First-principles data

With r²SCAN+rVV10, we obtain for the K3AuSn4 (110) surface (Pmmn) an IP of 2.74 eV.
Calculations on NaLa2TaO6 (P21/c) with HSE06 yield a calculated minimum direct band gap of 5.86 eV.
Calculations on Ga2SiO5 (Pnnm) with HSE06 yield a calculated minimum direct band gap of 5.41 eV, a calculated SOC-corrected band gap of 5.41 eV, a crystal density of 4.40 g/cm3 and an energy above the lowest-energy combination of other phases of 17 meV/atom.
With PBEsol, we obtain for Heusler ScCu2In a crystal density of 7.56 g/cm3, an energy above the lowest-energy combination of other phases of 6 meV/atom and a density of states at the Fermi energy of 0.37 per eV per atom.
Calculations on NiMnP2O7 (C2) with r²SCAN+U yield a total magnetic moment per atom of 0.00 μB per atom.
Calculations on ScB3O6 (C2) with Slack's formula on r²SCAN's elastic constants yield a phonon thermal conductivity at T = 300 K (Slack model) of 1.1 W/mK.
With r2SCAN, we obtain for FeCo2 (I4/mmm) a crystal density of 8.55 g/cm3, an energy above the lowest-energy combination of other phases of 7 meV/atom, an atomisation energy per atom of 4.85 eV per atom and a density of states at the Fermi energy of 0.62 per eV per atom.
Calculations on Ti2NbHg (P4/mmm) with r2SCAN yield a heat of formation of -0.10 eV per atom.
With r²SCAN+rVV10, we obtain for the La3TiO (211) surface (Pm-3m) a surface formation energy of 1.15 J/m2.
With DD-r²SCANH with spin-orbit coupling, we obtain for β-magnesium molybdate (C2/m) a lowest direct band-to-band transition energy minus band gap in DD-r2SCANH of 0.05 eV.
Calculations on NaZnAl (Imma) with r2SCAN yield a G-modulus of 33 GPa and an elastic modulus of 80 GPa.
Calculations on the CoBe4 (110) surface (I4/m) (non-spin-polarized) with r2SCAN yield a surface formation energy of 2.03 J/m2.
Calculations on CaCu2Sc2O6 (C2/m) with r²SCAN+U yield a maximum atomic magnetic moment μ_max of 0.59 μB, a magnetization of 0.00 T and an energy of the lowest non-ferromagnetic order relative to the ferromagnetic state of -188 meV per magnetic atom.
Calculations on TaGe (Pnma) (spin-orbit: if heavy) with the Boltzmann equation for a metal (on r²SCAN's electron-phonon coupling, with PBEsol's spin-orbit correction) yield a ρ_ph(300 K) of 139.98 micro-ohm cm, a ρ_ph(300 K) along the best-conducting direction (r2SCAN, SOC-corrected where applicable) of 128.22 micro-ohm cm, a ρ_max/ρ_min over directions (r2SCAN, SOC-corrected where applicable) of 1.26, an electron λ_mfp (300 K, r2SCAN, any SOC correction applied) of 1.2 nm, a r2SCAN Drude scattering time τ of electrons at 300 K, including any SOC correction of 2.7 fs and a ρ(300 K) for 8 nm × 8 nm wire (r2SCAN, SOC-corrected where applicable) of 142.6 micro-ohm cm.
Calculations on NaNi4P2 (P42/mnm) with r2SCAN yield a volume of 12.3 Å3/atom.
Calculations on Ti3CoN (Cmcm) with r2SCAN yield a volume of 12.6 Å3/atom.